{"formula": "non-crystalline In–Ga–Zn oxide with [In]:[Ga]:[Zn] = 2:1:3", "case": "In atom (neighbours O at 2.09, 2.12, 2.17, 2.23, 2.26 and 2.35 Å; nearest metal In at 3.21 Å), undefected host, quenched structure no. 7", "xc": "HSE06 ΔSCF on r2SCAN geometries", "remark": "not checked against measurements; a learned potential made the glass", "ΔBE(In 3d) relative to the In mean in the defect-free film [eV]": -0.29}
{"formula": "lead zirconate titanate 50/50", "sg": "R3m", "case": "interstitial platinum atom (Pt_i)", "xc": "DD-RSH-CAM", "remark": "a lower state may be missing; a further charge may be stable; a charge may not be stable; this method missed its lab check", "most positive thermodynamically stable charge state [e]": 5}
{"formula": "MgZnSe2", "sg": "P-4m2", "case": "P on Se's site, an ordered alloy", "xc": "DD-RSH-CAM", "remark": "a charge may not be stable; this method missed its lab check", "trap level Et − Ev (+2/+3) [eV]": 0.51, "trap depth Ec − Et (+2/+3) [eV]": 3.24, "trap level Et − Ev (+1/+2) [eV]": 0.57, "trap depth Ec − Et (+1/+2) [eV]": 3.18, "trap level Et − Ev (0/+1) [eV]": 0.80, "trap depth Ec − Et (0/+1) [eV]": 2.95}
{"formula": "Al3Pt2", "sg": "P-3m1", "case": "freestanding 2.08 nm (0001) film, 20-atomic-layer slab, both surfaces Al-terminated, unrelaxed spacing of 0.97 Å to the subsurface Pt layer, T = 300 K, transport along [1-100]", "xc": "PBEsol on rescaled r2SCAN geometries", "remark": "not checked against measurements", "ballistic conductance per unit width at E − EF = -0.2 eV [G₀/nm]": 13.9, "ballistic conductance per unit width at E − EF = -0.1 eV [G₀/nm]": 13.1, "ballistic conductance per unit width at E − EF = +0.1 eV [G₀/nm]": 11.6, "ballistic conductance per unit width at E − EF = +0.2 eV [G₀/nm]": 10.9}
{"formula": "reaction Rh(Me-amd)(CO)2* → Rh(Me-amd)(CO)* + CO* on Rh(111) precovered with 10.2 H per nm²", "case": "1.57 nm² cell, Me-amd: N,N'-dimethylacetamidinate", "xc": "harmonic transition-state theory on RPBE//rev-vdW-DF2", "remark": "a ligand is bound by another atom than usual; may be too fast, as any rise to the separated fragments isn't counted", "log10(kf/s⁻¹) at 200 °C": 11.5, "log10(kf/s⁻¹) at 300 °C": 11.7, "log10(kf/s⁻¹) at 400 °C": 11.9}
{"formula": "amorphous In-Ga-Zn oxide (In:Ga:Zn = 3:1:2)", "case": "O atom (neighbours Zn at 1.90 Å (which has 4 O), In at 2.05 Å (5 O), In at 2.08 Å (6 O)), defect-free, quenched sample 7, 1 eV broadening, energy scale calibrated to ZnO's measured peak", "xc": "r2SCAN with a full core hole", "remark": "such values missed their lab check; a learned potential made the glass", "X-ray absorption onset E_onset at the O K edge (0.25 Mb criterion) [eV]": 531.13, "center of gravity of the O K-edge absorption from 528 to 548 eV [eV]": 538.33, "position of the 1st of 3 absorption peaks at the O K edge [eV]": 535.3, "O K-edge XAS peak position (peak 2 of 3) [eV]": 537.1, "O K-edge absorption peak energy (3rd of 3 peaks) [eV]": 543.6}
{"formula": "gaseous Ti(NCO)4", "case": "name: tetrakis(isocyanato)titanium", "xc": "r2SCAN-D4//ωB97X-D3(BJ)", "remark": "not checked against measurements; this method's vertical and adiabatic electronic energies are in an impossible order, so at least one is poor", "vertical ionisation energy (VIE) [eV]": 10.13, "adiabatic ionization energy [eV]": 10.25}
{"formula": "a 2-atom Sn cluster on monolayer h-BN", "case": "lowest form found, unreacted with the surface", "xc": "rev-vdW-DF2", "remark": "the same calculation in r2SCAN+rVV10 missed its lab check", "energy released per atom when isolated adatoms aggregate into the cluster (positive if exothermic) [eV]": 0.99, "energy required to detach a single atom from the cluster onto the bare surface as an isolated adatom [eV]": 1.97}
{"formula": "a-InGaZnO4 (6.9 OH/nm²)", "case": "band of the Al-O stretch of OH bonded to Al and In (2 modes per cell) at the reacting site before the step O-H* + O-AlMe2* → (O)2AlMe* + CH4 (earlier: AlMe3 monomer binds at O-H and loses Me as CH4), 1.2 nm² surface cell", "xc": "GGA-PBEsol", "remark": "not checked against measurements; one small patch, and a learned potential made the glass; rough, from few k-points", "in-plane IR intensity per cell (x + y) [km/mol]": 110}
{"formula": "ZrCl4 adsorbed on bare monoclinic WO3(001)", "case": "coverage 0.92 per nm², intact", "xc": "rev-vdW-DF2//r2SCAN+rVV10", "remark": "not checked against measurements", "adsorption energy (negative if bound) [eV]": -1.24}
{"formula": "hafnium zirconate", "sg": "Pc", "case": "complex of a carbon-for-oxygen substitution and a strontium-for-hafnium substitution (C_O–Sr_Hf), polar orthorhombic phase, Hf and Zr in alternate (001) planes, charge -1, spin 1/2, on the O site with 2 Hf and 1 Zr at a mean 2.11 Å, about C1 symmetry, nucleus: O with 2 Hf at 2.13 to 2.28 Å and 2 Zr at 2.18 to 2.20 Å, 2.62 Å from the atom with the most spin", "xc": "DD-PBE0 on HSE06 geometries", "¹⁷O isotropic hyperfine coupling constant [MHz]": -14.4, "¹⁷O dipolar hyperfine coupling T (A∥ = a_iso + 2T) [MHz]": -4.37, "quadrupolar coupling constant χ of oxygen-17 [MHz]": -1.32, "atomic spin population (Voronoi partitioning) [electrons]": 0.029}
{"formula": "interstitial H near the interface of orthorhombic HfO2(100) on amorphous SiO2", "case": "2.8 Å into the amorphous SiO2 from interface 2, bonded to 1 O at charge +1, bonded to 1 Hf + 1 Si at charge -1", "xc": "HISS", "remark": "one site in one model; one charge is only metastable; its depth differs with its charge; the same calculation in HSE06 missed its lab check", "trap level Et(+1/0) referenced to EV of orthorhombic HfO2 [eV]": 6.98}
{"formula": "Zn3MgSe4", "sg": "P-43m", "case": "rhodium-for-magnesium substitution (Rh_Mg), atomically ordered alloy, growth limit most favourable to defect formation, rhodium and magnesium chemical potentials of -0.02 and -2.1 eV, respectively, measured from the elements", "xc": "r2SCAN with HSE06 band edges", "remark": "not checked against measurements", "defect formation energy ΔHD,q (q = +2, EF = EV) [eV]": 0.55, "defect formation energy ΔHD,q (q = +1, EF = EV) [eV]": 0.84, "defect formation energy ΔHD,q (q = 0, EF = EV) [eV]": 1.50, "defect formation energy ΔHD,q (q = -1, EF = EV) [eV]": 3.66, "defect formation energy ΔHD,q (q = -2, EF = EV) [eV]": 7.14, "energy of defect formation with the Fermi level at the gap centre [eV]": 1.50}
{"formula": "antiferrodistortive strontium titanium oxide", "case": "chromium-for-titanium substitution (Cr_Ti), spin state with total moment 1 μB for defect charge +1 and 2 μB for defect charge 0", "xc": "HSE06", "remark": "depends on the cell's size; may include a distortion of the host itself", "ΔQ (+1/0) [amu^½ Å]": 2.97, "maximum displacement of any atom between the q = +1 and q = 0 geometries [Å]": 0.23}
{"formula": "RuO2", "sg": "P42/mnm", "case": "S trapped at a vacancy of O, S next to 3 Ru and 1 O", "xc": "RPBE on rescaled r2SCAN geometries", "remark": "not checked against measurements; run without spin, though r2SCAN would give the crystal moments", "binding energy of interstitial sulfur to the vacancy excluding ZPE (positive for attraction) [eV]": 4.31, "Eb(S–vacancy) for interstitial S (positive = bound, incl. r²SCAN ZPE) [eV]": 4.35}
{"formula": "Os_1 on W(100)", "xc": "r2SCAN+rVV10", "remark": "this method missed its lab check on barriers; the slab's magnetism may be an artefact", "Ed (hopping, easiest direction) [eV]": 1.904, "surface migration energy by the hopping mechanism, second easiest direction [eV]": 2.052, "activation energy for adatom exchange with a surface atom [eV]": 1.813}
{"formula": "H2O2* + O* → OOH* + OH* over Mo(110) at an O precoverage of 10.7 per nm²", "case": "supercell area of 1.12 nm²", "xc": "RPBE//rev-vdW-DF2", "remark": "not checked against measurements; an adsorbed state may be short-lived; a bond is so stretched that an adsorbate may be little more than its pieces; a pose with a barely broken bond is lower; includes a transfer of charge that depends on the cell, and is probably overstated; the layer has a lower arrangement that the search missed", "reaction energy for separately adsorbed reactants and products [eV]": -0.48}
{"formula": "amorphous In-Ga oxide (In:Ga = 1:2)", "case": "Ga atom (bonded to 4 O; 3.04 Å from the defect) at an O vacancy holding two H (charge 0; as two H on metals; the missing O was bonded to 2 In and 1 Ga; nearest metals Ga at 1.9 Å, Ga at 2.7 Å, In at 2.9 Å, Ga at 3.2 Å and In at 3.3 Å)", "xc": "r²SCAN", "remark": "not checked against measurements; a learned potential made the glass; with the core hole its sign may differ", "initial-state Ga 1s core-level binding energy shift relative to the Ga average in the defect-free film [eV]": 0.28, "ΔEB(Ga 1s, initial state) with respect to the same site in the defect-free cell [eV]": -0.07}
{"formula": "amorphous Ga-Zn oxide (Ga:Zn = 1:1)", "case": "O atom (bonded to 4 Zn at 1.94 to 2.06 Å), defect-free, quenched sample 8", "xc": "r²SCAN", "remark": "such values missed their lab check; a learned potential made the glass", "oxygen-17 quadrupolar coupling C_Q [MHz]": 2.14, "electric field gradient asymmetry parameter": 0.11}
{"formula": "diamond-cubic germanium", "case": "complex of antimony at a substitutional site and an interstitial oxygen atom (Sb_Ge–O_i), at the measured lattice, charge +1, atom: Ge with 1 O at 1.79 Å, 2 Ge at 2.41 to 2.42 Å and 1 Sb at 2.60 Å, 1.8 Å from the defect", "xc": "PBEsol ΔSCF on r2SCAN geometries", "remark": "such values missed their lab check; one k-point can split like atoms by about 0.3 eV; it made Ge-O's shifts about four times too small", "Ge 2p core-level shift (CLS) referenced to the ideal bulk crystal [eV]": 0.59}
{"formula": "model 4 of a normal C-C bond with 2 extra H atoms near the SiO2/polar 4H-SiC interface", "case": "depth 1.1 Å in the 4H-SiC, SiO2 on Si-face (0001), interface 1", "xc": "HSE06", "remark": "one site in one model; a metastable level; the passivant doesn't stay bonded at the defect; its depth differs with its charge; this method missed its lab check", "Et − Ev (+2/+1), 4H-SiC [eV]": 1.13}
{"formula": "nickel disilicide", "sg": "Fm-3m", "case": "yttrium-for-nickel substitution (Y_Ni), rich limits from the elemental reference phases or the onset of spontaneous vacancy formation, neglecting secondary compound phases", "xc": "PBEsol on r2SCAN geometries", "remark": "not checked against measurements", "defect formation energy of dissolved Y, Ni-rich chemical potentials, bulk Y reference [eV]": 4.47, "defect formation energy of dissolved Y, Si-rich chemical potentials, bulk Y reference [eV]": 3.11}
{"formula": "Ru-decorated Σ9 [1-10] (221) symmetrical tilt GB in CsCl-type NiAl (Ru on Ni sites)", "case": "boundary loaded with 1.35 solute atoms per nm²", "xc": "PBEsol + Landauer transport", "remark": "the same calculation in r2SCAN missed its lab check on pure metals' clean boundaries; a lower structure may exist; the solute hardly binds there; the solute's site lies off the boundary plane; may not be converged", "excess specific resistance relative to the clean boundary [fΩ m²]": -0.010, "specific resistance [fΩ m²]": 1.05, "mean reflection coefficient for electrons [%]": 52.7, "area-normalized Landauer conductance [×10¹⁵ S/m²]": 0.5034}
{"formula": "substrate-free ZrO2 film 6 cation layers thick, cut parallel to the (101) plane of the tetragonal P42/nmc crystal", "case": "clean slab co-doped (1 Ta_Zr, 1 N_O) per 45 Å² cell, dopants in the cation layer beneath the outermost one, indexed on a 3.6 × 3.6 × 5.2 Å cell", "xc": "LDA on r2SCAN+rVV10 geometries", "remark": "the same calculation in r2SCAN+rVV10 missed its lab check", "tantalum segregation energy relative to the mid-slab position, negative values favorable [eV per Ta]": -0.082}
{"formula": "non-crystalline In–Ga–Zn oxide with [In]:[Ga]:[Zn] = 3:2:1", "case": "O atom (bonded to 3 In; to 2 In and 1 Ga without the defect; 3.46 Å from the defect) at an O vacancy (charge +2; the missing O was bonded to 1 In and 2 Ga; nearest metals Ga at 1.9 Å, Ga at 2.1 Å, In at 2.1 Å, In at 3.3 Å and Ga at 3.5 Å)", "xc": "LAK on r2SCAN geometries", "remark": "such values missed their lab check; a learned potential made the glass; includes a lasting rearrangement of the glass", "oxygen-17 quadrupolar coupling C_Q [MHz]": 5.46}
{"formula": "Ag_Ta substitutional defect in amorphous Ni50Ta50", "case": "site average", "xc": "r²SCAN", "remark": "not checked against measurements; a learned potential made the glass; only 2 sites gave a value; sites were chosen for an easy hop of the host's atom", "binding energy to a neighboring Ta vacancy (positive = attractive) [eV]": 0.14, "migration energy for exchange with a neighbouring Ta vacancy [eV]": 0.18}
{"formula": "hydroxylated anatase TiO2(001) with 4.7 terminal OH/nm²", "case": "reaction O-Ti(NMe2)3* → O-TiH(NMe2)2* + MeN=CH2 (β-hydride elimination; following O-H* + Ti(NMe2)4 → O-Ti(NMe2)3* + HNMe2; the grafted Ti is bonded to one O of the surface), 1.28 nm² supercell", "xc": "RPBE//r2SCAN+rVV10", "remark": "not checked against measurements; the starting surface has a lower form", "reaction energy to the separated products [eV]": 1.89, "reaction energy including product desorption, at the best site found [eV]": 1.63, "E_rxn, adsorbed final state, no desorption [eV]": 1.89, "desorption energy E_des (gaseous product) [eV]": 0.00}
{"formula": "amorphous GaZnO_x (Ga/Zn = 1/5)", "case": "O atom (of a hydroxyl; neighbours Zn at 1.94 Å (which has 4 O), Zn at 2.05 Å (4 O), Zn at 2.07 Å (4 O); H at 1.003 Å; 1.0 Å from the defect) at interstitial H (charge +1; as a hydroxyl; nearest metals Zn at 2.4 Å, Zn at 2.4 Å, Zn at 2.6 Å, Zn at 2.8 Å and Zn at 2.8 Å), 1 eV broadening, energies calibrated against the measured ZnO peak", "xc": "r2SCAN with a full core hole", "remark": "such values missed their lab check; a learned potential made the glass; includes a lasting rearrangement of the glass", "X-ray absorption onset E_onset at the O K edge (0.25 Mb criterion) [eV]": 533.85, "center of gravity of the O K-edge absorption from 528 to 548 eV [eV]": 539.53, "O K-edge XAS peak position (only peak) [eV]": 539.2}
{"formula": "wurtzite aluminium nitride", "sg": "P6_3mc", "case": "complex of a hafnium-for-aluminum substitution and a nitrogen monovacancy (Hf_Al–V_N), spin state with total moment 0 μB for defect charge +2 and 1 μB for defect charge +1", "xc": "HISS", "remark": "the pair isn't bound at some charges; from an extrapolated curve; such barriers missed their lab check, and real ones can be far lower", "electron capture barrier Eb (classical, CCD, initial charge state q = +2) [eV]": 1.96}
{"formula": "Si(100)-(2×1), with one H on each dimer atom, after 3.4 exchanges per nm² of H for F", "case": "one impact of a neutral 25 eV Ar atom, incident along the normal, on a line that passes 1.44 Å from F 1.5 Å above the top and 1.75 Å from Si at the top, slab at 0 K, depths below the host's highest atom, negative above it", "xc": "r2SCAN molecular dynamics", "remark": "one trajectory, not a mean", "projectile depth in the 1.2 fs snapshot [Å]": -4.34, "projectile depth in the 7.1 fs snapshot [Å]": -3.69, "projectile depth in the 13 fs snapshot [Å]": -3.04, "projectile depth in the 19 fs snapshot [Å]": -2.41, "projectile depth in the 25.4 fs snapshot [Å]": -1.81, "projectile depth in the 32.1 fs snapshot [Å]": -1.20}
{"formula": "gaseous LaCl3(CO)⁺", "case": "doublet, cation of: carbonyltrichlorolanthanum", "xc": "ωB97X-D3(BJ)", "zero-point energy EZP [eV]": 0.266, "smallest harmonic wavenumber [cm^-1]": 16, "highest ν_harm [cm^-1]": 2335}
{"formula": "second transition state in the aqueous cleavage of the Si-O bond of SiF3-OAl(OH)3⁻ (a cluster model of a silicate of Al) by F⁻", "case": "3 further explicit waters, etchant at 1 mol/L, associative path; at this point: Si-O forms", "xc": "ωB97M-V/SMD//B3LYP-D4", "remark": "continuum solvation is poor at so high a charge", "Si–O(leaving group) Wiberg bond index": 0.70, "IAO atomic charge at the Si centre [e]": 2.00, "IAO-derived partial atomic charge on the O being displaced [e]": -1.07, "WBI(Si–O, forming)": 0.11}